Formula & System & Method & Co-O distance at the transition state (a bond that the reaction forms) [Å] & H-O distance at the transition state (a bond that the reaction forms, shorter of two) [Å] & H-O distance at the transition state (a bond that the reaction forms, longer of two) [Å] & O-H distance at the transition state (a bond that the reaction breaks, shorter of two) [Å] & O-H distance at the transition state (a bond that the reaction breaks, longer of two) [Å] & Co-O distance at the transition state (a bond that the reaction breaks, shorter of two) [Å] \\
\hline
SiO$_2$(101) surface (α-cristobalite) bearing 4.9 OH/nm² as single silanols & reaction O-Co(acac)2* + H2O → O-Co(OH)(acac)* + Hacac (co-reactant's ligand exchange; following O-H* + Co(acac)3 → O-Co(acac)2* + Hacac; the grafted Co is bonded to one O and one OH of the surface), 1.63 nm² cell & r2SCAN+rVV10 & 1.91 & 0.98 & 1.04 & 1.47 & 2.05 & 1.89 \\